{"compound": "beta-RbSmMo2O8", "system": "antisite Rb on the Sm sublattice", "method": "r2SCAN with HSE06 band edges", "remark": "further charges may be stable", "emission bandwidth at 300 K for electron capture by a center of charge -1 [eV]": 0.77}